A (110) slab of ZnAuGe [F-43m, cubic] (4.3 Å thick film) was studied in GGA-PBEsol (remark: doubtful), where its density of states within about 0.2 eV of the Fermi level equals 0.398 states/eV per atom. Within r2SCAN+SOC, Ir8Hf [I4/mmm, tetragonal] is found to have a density of states within about 0.2 eV of the Fermi level of 1.053 states/eV per atom. A (11-20) slab of Cu3AgCo3 [R3m, rhombohedral] (6.4 Å thick film) was studied in r²SCAN, where its density of states within about 0.2 eV of the Fermi level equals 0.526 states/eV per atom and its largest spin moment on one atom equals 2.099 μB. Within HSE, a (10-10) slab of Sn2In3RhSc3 [P-62m, hexagonal] (6.3 Å thick film) is found to have a density of states within about 0.2 eV of the Fermi level of 0.582 states/eV per atom. Within HISS, a (10-11) film of RuRh (about 9 Å thick ({20-21} on the underlying hexagonal axes)) is found to have a density of states within about 0.2 eV of the Fermi level of 0.769 states/eV per atom. A (100) slab of BiSn3In [P21/m, monoclinic] (7.7 Å thick film) was studied in HSE (remark: doubtful), where its density of states within about 0.2 eV of the Fermi level equals 0.438 states/eV per atom. Within mTASK, a (100) slab of AlAg2BaSe4 [I222, orthorhombic] (10.4 Å thick film) (remark: doubtful: a label or description may not fit the structure that was computed) is found to have a density of states within about 0.2 eV of the Fermi level of 0.366 states/eV per atom. Within r²SCAN, a (100) slab of Rh3Cr [I4/mmm, tetragonal] (3.7 Å thick film) (remark: doubtful) is found to have a density of states within about 0.2 eV of the Fermi level of 1.163 states/eV per atom, a spin polarisation near the Fermi level of 64.61 % and a largest spin moment on one atom of 2.718 μB. Within r²SCAN, a (110) slab of Au2MnMg [P4/mmm, tetragonal] (4.5 Å thick film) (remark: doubtful) is found to have a density of states within about 0.2 eV of the Fermi level of 0.485 states/eV per atom and a spin polarisation near the Fermi level of -23.92 %. Within r²SCAN, the (001) surface of NiAuSn3 [P21/c] (8.4 Å film) is found to have a density of states within about 0.2 eV of the Fermi level of 0.337 states/eV per atom. Within GGA-PBEsol, a (001) slab of Mn6MoTi5 (~12 Å thick ({110} of the parent cubic lattice), outermost Ti replaced by Hf) is found to have a density of states within about 0.2 eV of the Fermi level of 0.944 states/eV per atom, a spin polarisation near the Fermi level of -31.83 % and a largest spin moment on one atom of 1.610 μB. TiMg [P4/nmm, tetragonal] was studied in r2SCAN+rVV10, where its density of states within about 0.2 eV of the Fermi level equals 0.530 states/eV per atom and its mean Fermi velocity equals 3.048 10⁵ m/s. A (11-20) slab of RhV2C [R3m, rhombohedral] (4.3 Å thick film) was studied in GGA-PBEsol, where its density of states within about 0.2 eV of the Fermi level equals 1.131 states/eV per atom. A (11-20) slab of Al3AgTi2 [P3m1, trigonal] (4.4 Å thick film) was studied in HSE12s, where its density of states within about 0.2 eV of the Fermi level equals 0.622 states/eV per atom. SnAuBa [P-6m2, hexagonal] was studied in HSE, where its density of states within about 0.2 eV of the Fermi level equals 0.391 states/eV per atom and its mean Fermi velocity equals 5.982 10⁵ m/s. In5N2As2Sb [Cm, monoclinic] was studied in HSE, where its density of states within about 0.2 eV of the Fermi level equals 0.057 states/eV per atom. Within HSE, the (100) surface of Hf2Zr2CN [Cmmm] (15.1 Å film) is found to have a density of states within about 0.2 eV of the Fermi level of 0.438 states/eV per atom. A (100) slab of CoScC2 [P4/nmm, tetragonal] (15.0 Å thick film) was studied in LDA, where its density of states within about 0.2 eV of the Fermi level equals 0.261 states/eV per atom. Within GGA-PBEsol, the (110) surface of half-Heusler MgPdSb [F-43m] (19.9 Å film) is found to have a density of states within about 0.2 eV of the Fermi level of 0.436 states/eV per atom. The (110) surface of SrCuMnSe3 [Cmcm] (7.5 Å film) was studied in GGA-PBEsol, where its density of states within about 0.2 eV of the Fermi level equals 0.317 states/eV per atom, its spin polarisation near the Fermi level equals 99.68 % and its largest spin moment on one atom equals 3.723 μB. Within HSE, AlZn2Ca4 [R-3m, rhombohedral] is found to have a density of states within about 0.2 eV of the Fermi level of 0.550 states/eV per atom. A (10-10) slab of Al3Ga2RuSc3 [P-62m, hexagonal] (5.7 Å thick film) was studied in GGA-PBEsol, where its density of states within about 0.2 eV of the Fermi level equals 1.166 states/eV per atom. Within GGA-PBEsol, MnFe5Co2 [Cmm2] is found to have a density of states within about 0.2 eV of the Fermi level of 1.143 states/eV per atom, a spin polarisation near the Fermi level of -7.76 % and a largest spin moment on one atom of 2.434 μB. Ru2ScKO6 [Imm2, orthorhombic] was studied in BEEF-vdW, where its density of states within about 0.2 eV of the Fermi level equals 0.482 states/eV per atom, its spin polarisation near the Fermi level equals -28.69 % and its largest spin moment on one atom equals 1.337 μB.